Computed values

When the aqueous equilibrium [Sr(C2H5O7P2)(H2O)7]⁻ ⇌ [Sr(C2H4O7P2)(H2O)5]²⁻ + 2 H2O + H⁺ (ligand, in any protonation state: 1-hydroxyethane-1,1-diphosphonate) is calculated with r²SCAN-D4/SMD//B3LYP-D4 with no outer waters and a literature proton hydration energy (remark: the same calculation in ωB97M-V/SMD missed its lab check; the method's mean absolute error on like measurements is 4.0 log units), the acid ionization constant (pK_a) at 25 °C is 13.1.
When the solution-phase equilibrium [Ru(HSO₄)(H₂O)₅]⁺ ⇄ [Ru(SO₄)(H₂O)₅] + H⁺ (solvent: water) (ligand, in any protonation state: sulfate) is calculated with ωB97M-V/SMD//B3LYP-D4 with 12 explicit outer waters plus a DLPNO-CCSD(T) correction found without them (remark: the same calculation in ωB97M-V/SMD missed its lab check; the method's mean absolute error on like measurements is 1.9 log units), the acid ionization constant (pK_a) at 25 °C is 0.0.
We ran PBE0-D3(BJ)/SMD//B3LYP-D4 with 12 explicit outer waters on H⁺ release from [Au(C₃H₄N₂)(H₂O)₃]³⁺ to form [Au(C₃H₄N₂)(OH)(H₂O)₂]²⁺ in aqueous solution (ligand, in any protonation state: pyrazole) (remark: the same calculation in ωB97M-V/SMD missed its lab check; the method's mean absolute error on like measurements is 2.2 log units) and found that its acid ionization constant (pK_a) at 25 °C is -3.4.
When [Zr(C₂H₄NO₂)₂(OH)₂(H₂O)] = [Zr(C₂H₄NO₂)₂(OH)₃]⁻ + H⁺ in aqueous solution (ligand, in any protonation state: glycinate) is calculated with LC-ωPBE-D3(BJ)/SMD//B3LYP-D4 with no outer waters and a literature proton hydration energy (remark: the same calculation in ωB97M-V/SMD missed its lab check; the method's mean absolute error on like measurements is 4.1 log units), the acid ionization constant (pK_a) at 25 °C is 7.4.
When the aqueous equilibrium [Fe(C2H3N3)2(H2O)4]³⁺ ⇌ [Fe(C2H3N3)2(OH)(H2O)3]²⁺ + H⁺ (ligand, in any protonation state: 1,2,4-triazole) is calculated with r²SCAN-D4/SMD//B3LYP-D4 with 12 explicit outer waters (remark: the same calculation in ωB97M-V/SMD missed its lab check; the method's mean absolute error on like measurements is 2.6 log units), the acid ionization constant (pK_a) at 25 °C is -2.6.
When the solution equilibrium [Y(NH₂OH)(H₂O)₇]^3+ <=> [Y(NH₂O)(H₂O)₆]^2+ + H₂O + H^+ (water as solvent) (ligand, in any protonation state: hydroxylamine) is calculated with LC-ωPBE-D3(BJ)/SMD//B3LYP-D4 with no outer waters and a literature proton hydration energy (remark: the same calculation in ωB97M-V/SMD missed its lab check; the method's mean absolute error on like measurements is 4.1 log units), the acid ionization constant (pK_a) at 25 °C is 6.6.
When the dissociation of aqueous [Hf(C₂O₄)₂(H₂O)₄] into [Hf(C₂O₄)₂(OH)(H₂O)₂]⁻, H⁺ and H₂O (ligand, in any protonation state: oxalate) is calculated with ωB97M-V/SMD//B3LYP-D4 with 12 explicit outer waters (remark: this method missed its lab check; the method's mean absolute error on like measurements is 1.6 log units), the acid ionization constant (pK_a) at 25 °C is 5.4 and the ΔrG° at 25 °C is 30.8 kJ/mol.
When the reaction [Ce(C₂H₄NO₂)₂(H₂O)₅]⁺ ⇌ [Ce(C₂H₄NO₂)₂(OH)(H₂O)₃] + H₂O + H⁺ in aqueous solution (ligand, in any protonation state: glycinate) is calculated with r²SCAN-D4/SMD//B3LYP-D4 with no outer waters and a literature proton hydration energy (remark: the same calculation in ωB97M-V/SMD missed its lab check; the method's mean absolute error on like measurements is 4.0 log units; Ce's f orbital was held fixed, which can move it by several kJ/mol), the acid ionization constant (pK_a) at 25 °C is 10.8.
We ran r²SCAN-D4/SMD//B3LYP-D4 with 12 explicit outer waters on aqueous dissociation ([Bi(C₅H₇O₂)(H₂O)₆]^2+ = [Bi(C₅H₇O₂)(OH)(H₂O)₂]^+ + 3 H₂O + H^+) (ligand, in any protonation state: acetylacetonate) (remark: the same calculation in ωB97M-V/SMD missed its lab check; the method's mean absolute error on like measurements is 2.6 log units) and found that its acid ionization constant (pK_a) at 25 °C is 1.3.
We ran ωB97M-V/SMD//B3LYP-D4 with 12 explicit outer waters on the aqueous equilibrium C4H5O5⁻ ⇌ C4H4O5²⁻ + H⁺ (ligand, in any protonation state: L-malate) (remark: the method's mean absolute error on like measurements is 1.1 log units) and found that its acid ionization constant (pK_a) at 25 °C is 4.0 and its ΔrG° at 25 °C is 22.8 kJ/mol.
We ran ωB97M-V/SMD//B3LYP-D4 with 12 explicit outer waters on the reaction [Fe(C₂H₇O₇P₂)(H₂O)₅]⁺ ⇌ [Fe(C₂H₆O₇P₂)(H₂O)₄] + H₂O + H⁺ in aqueous solution (ligand, in any protonation state: 1-hydroxyethane-1,1-diphosphonate) (remark: this method missed its lab check; the method's mean absolute error on like measurements is 1.6 log units) and found that its acid ionization constant (pK_a) at 25 °C is 0.4 and its ΔrG° at 25 °C is 2.2 kJ/mol.
We ran PBE0-D3(BJ)/SMD//B3LYP-D4 with 12 explicit outer waters on H⁺ release from [Rh(NH₃)(H₂O)₅]³⁺ to form [Rh(NH₃)(OH)(H₂O)₄]²⁺ in aqueous solution (remark: the same calculation in ωB97M-V/SMD missed its lab check; the method's mean absolute error on like measurements is 2.2 log units) and found that its acid ionization constant (pK_a) at 25 °C is 0.1.
When the dissociation of aqueous [Ti(C₂O₄)₂(H₂O)₃] into [Ti(C₂O₄)₂(OH)(H₂O)]⁻, H⁺ and H₂O (ligand, in any protonation state: oxalate) is calculated with r²SCAN-D4/SMD//B3LYP-D4 with 12 explicit outer waters (remark: the same calculation in ωB97M-V/SMD missed its lab check; the method's mean absolute error on like measurements is 2.6 log units), the acid ionization constant (pK_a) at 25 °C is -3.9.
We ran r²SCAN-D4/SMD//B3LYP-D4 with no outer waters and a literature proton hydration energy on the reaction [Sc(C₅H₇O₂)(H₂O)₅]²⁺ ⇌ [Sc(C₅H₇O₂)(OH)(H₂O)₃]⁺ + H₂O + H⁺ in aqueous solution (ligand, in any protonation state: acetylacetonate) (remark: the same calculation in ωB97M-V/SMD missed its lab check; the method's mean absolute error on like measurements is 4.0 log units) and found that its acid ionization constant (pK_a) at 25 °C is 1.6.
We ran ωB97M-V/C-PCM//B3LYP-D4 with no outer waters and a literature proton hydration energy on the reaction [Ce(C₄H₄O₆)(H₂O)₆]²⁺ ⇌ [Ce(C₄H₄O₆)(OH)(H₂O)₄]⁺ + H₂O + H⁺ in aqueous solution (ligand, in any protonation state: L-tartrate) (remark: the same calculation in ωB97M-V/SMD missed its lab check) and found that its acid ionization constant (pK_a) at 25 °C is -8.3.
We ran ωB97M-V/SMD//B3LYP-D4 with no outer waters and a literature proton hydration energy on the reaction [Mg(C₆H₅O₇)(H₂O)₃]⁻(aq) ⇌ [Mg(C₆H₅O₇)(OH)(H₂O)₂]²⁻(aq) + H⁺(aq) (ligand, in any protonation state: citrate) (remark: this method missed its lab check; the method's mean absolute error on like measurements is 4.1 log units) and found that its acid ionization constant (pK_a) at 25 °C is 13.2 and its ΔrG° at 25 °C is 75.1 kJ/mol.
We ran ωB97M-V/SMD//B3LYP-D4 with no outer waters and a literature proton hydration energy on the aqueous equilibrium [Bi(NH2OH)(H2O)7]³⁺ ⇌ [Bi(NH2OH)(OH)(H2O)6]²⁺ + H⁺ (ligand, in any protonation state: hydroxylamine) (remark: this method missed its lab check; the method's mean absolute error on like measurements is 4.1 log units) and found that its acid ionization constant (pK_a) at 25 °C is -0.2 and its ΔrG° at 25 °C is -1.0 kJ/mol.
When the reaction [Zr(C₂H₃O₂)(OH)(H₂O)₅]²⁺ + H₂O = [Zr(C₂H₃O₂)(OH)₂(H₂O)₅]⁺ + H⁺ in water (ligand, in any protonation state: acetate) is calculated with ωB97M-V/SMD//B3LYP-D4 with 12 explicit outer waters plus a DLPNO-CCSD(T) correction found without them (remark: the same calculation in ωB97M-V/SMD missed its lab check; the method's mean absolute error on like measurements is 1.9 log units), the acid ionization constant (pK_a) at 25 °C is 4.4.
When the aqueous protolytic equilibrium [Y(C₂H₄NO₂)(H₂O)₆]²⁺ ⇄ [Y(C₂H₄NO₂)(OH)(H₂O)₅]⁺ + H⁺ (ligand, in any protonation state: glycinate) is calculated with PBE0-D3(BJ)/SMD//B3LYP-D4 with no outer waters and a literature proton hydration energy (remark: the same calculation in ωB97M-V/SMD missed its lab check; the method's mean absolute error on like measurements is 4.1 log units), the acid ionization constant (pK_a) at 25 °C is 10.1.
When the solution-phase equilibrium [Ru(C₅H₇O₂)(H₂O)₄]⁺ ⇄ [Ru(C₅H₇O₂)(OH)(H₂O)₃] + H⁺ (solvent: water) (ligand, in any protonation state: acetylacetonate) is calculated with PBE0-D3(BJ)/SMD//B3LYP-D4 with no outer waters and a literature proton hydration energy (remark: the same calculation in ωB97M-V/SMD missed its lab check; the method's mean absolute error on like measurements is 4.1 log units; a structure keeps a stray imaginary mode), the acid ionization constant (pK_a) at 25 °C is 12.9.
We ran ωB97M-V/SMD//B3LYP-D4 with 12 explicit outer waters plus a DLPNO-CCSD(T) correction found without them on the reaction [Hf(C₂O₄)(H₂O)₆]²⁺ ⇌ [Hf(C₂O₄)(OH)(H₂O)₄]⁺ + H₂O + H⁺ in aqueous solution (ligand, in any protonation state: oxalate) (remark: the same calculation in ωB97M-V/SMD missed its lab check; the method's mean absolute error on like measurements is 1.9 log units) and found that its acid ionization constant (pK_a) at 25 °C is -1.2.
We ran LC-ωPBE-D3(BJ)/SMD//B3LYP-D4 with no outer waters and a literature proton hydration energy on the aqueous equilibrium [Co(C3H3O4)(H2O)5]²⁺ ⇌ [Co(C3H2O4)(H2O)4]⁺ + H2O + H⁺ (ligand, in any protonation state: malonate) (remark: the same calculation in ωB97M-V/SMD missed its lab check; the method's mean absolute error on like measurements is 4.1 log units) and found that its acid ionization constant (pK_a) at 25 °C is -6.0.
When H⁺ release from [Co(C₆H₅N₃)(H₂O)₅]³⁺ to form [Co(C₆H₅N₃)(OH)(H₂O)₄]²⁺ in aqueous solution (ligand, in any protonation state: benzotriazole) is calculated with LC-ωPBE-D3(BJ)/SMD//B3LYP-D4 with no outer waters and a literature proton hydration energy (remark: the same calculation in ωB97M-V/SMD missed its lab check; the method's mean absolute error on like measurements is 4.1 log units), the acid ionization constant (pK_a) at 25 °C is -2.2.
When the aqueous equilibrium [Ag(C₂O₄)(H₂O)₂]⁻ ⇌ [Ag(C₂O₄)(OH)]²⁻ + H₂O + H⁺ (ligand, in any protonation state: oxalate) is calculated with LC-ωPBE-D3(BJ)/SMD//B3LYP-D4 with no outer waters and a literature proton hydration energy (remark: the same calculation in ωB97M-V/SMD missed its lab check; the method's mean absolute error on like measurements is 4.1 log units), the acid ionization constant (pK_a) at 25 °C is 13.6.
When the aqueous equilibrium [Hf(C2H3O2)(OH)(H2O)4]²⁺ + H2O ⇌ [Hf(C2H3O2)(OH)2(H2O)4]⁺ + H⁺ (ligand, in any protonation state: acetate) is calculated with LC-ωPBE-D3(BJ)/SMD//B3LYP-D4 with no outer waters and a literature proton hydration energy (remark: the same calculation in ωB97M-V/SMD missed its lab check; the method's mean absolute error on like measurements is 4.1 log units), the acid ionization constant (pK_a) at 25 °C is 4.3.
When aqueous dissociation ([Sc(C₄H₅O₆)(H₂O)₆]^2+ = [Sc(C₄H₄O₆)(H₂O)₄]^+ + 2 H₂O + H^+) (ligand, in any protonation state: L-tartrate) is calculated with r²SCAN-D4/SMD//B3LYP-D4 with 12 explicit outer waters (remark: the same calculation in ωB97M-V/SMD missed its lab check; the method's mean absolute error on like measurements is 2.6 log units), the acid ionization constant (pK_a) at 25 °C is -2.4.
We ran DLPNO-CCSD(T)/CBS//B3LYP-D4 plus ωB97M-V/SMD solvation with no outer waters and a literature proton hydration energy on the aqueous equilibrium [Y(NO3)(H2O)7]²⁺ ⇌ [Y(NO3)(OH)(H2O)5]⁺ + H2O + H⁺ (ligand, in any protonation state: nitrate) (remark: the same calculation in ωB97M-V/SMD missed its lab check; the method's mean absolute error on like measurements is 4.4 log units) and found that its acid ionization constant (pK_a) at 25 °C is 6.4.
We ran ωB97M-V/SMD//B3LYP-D4 with 12 explicit outer waters on the reaction [Bi(C₂H₅NO₂)(OH)(H₂O)₃]²⁺ + H₂O = [Bi(C₂H₄NO₂)(OH)(H₂O)₄]⁺ + H⁺ in water (ligand, in any protonation state: glycinate) (remark: this method missed its lab check; the method's mean absolute error on like measurements is 1.6 log units) and found that its acid ionization constant (pK_a) at 25 °C is 2.2 and its ΔrG° at 25 °C is 12.8 kJ/mol.
When the aqueous equilibrium [Ba(NO3)(H2O)8]⁺ ⇌ [Ba(NO3)(OH)(H2O)7] + H⁺ (ligand, in any protonation state: nitrate) is calculated with ωB97M-V/SMD//B3LYP-D4 with 12 explicit outer waters (remark: this method missed its lab check; the method's mean absolute error on like measurements is 1.6 log units), the acid ionization constant (pK_a) at 25 °C is 17.9 and the ΔrG° at 25 °C is 102.1 kJ/mol.
When the reaction [Ba(NH₃)(H₂O)₈]²⁺ ⇌ [Ba(NH₃)(OH)(H₂O)₆]⁺ + H₂O + H⁺ in aqueous solution is calculated with ωB97M-V/C-PCM//B3LYP-D4 with no outer waters and a literature proton hydration energy (remark: the same calculation in ωB97M-V/SMD missed its lab check), the acid ionization constant (pK_a) at 25 °C is 15.5.
When the aqueous equilibrium [Au(C3H4N2)(H2O)]⁺ ⇌ [Au(C3H4N2)(OH)] + H⁺ (ligand, in any protonation state: pyrazole) is calculated with DLPNO-CCSD(T)/CBS//B3LYP-D4 plus ωB97M-V/SMD solvation with no outer waters and a literature proton hydration energy (remark: the same calculation in ωB97M-V/SMD missed its lab check; the method's mean absolute error on like measurements is 4.4 log units), the acid ionization constant (pK_a) at 25 °C is 3.2.
When Sb(H₃SiO₄)(OH)₂(aq) + H₂O = Sb(H₂SiO₄)(OH)₂(H₂O)⁻ + H⁺ (ligand, in any protonation state: silicate) is calculated with ωB97M-V/SMD//B3LYP-D4 with 12 explicit outer waters (remark: this method missed its lab check; the method's mean absolute error on like measurements is 1.6 log units), the acid ionization constant (pK_a) at 25 °C is 9.8 and the ΔrG° at 25 °C is 56.0 kJ/mol.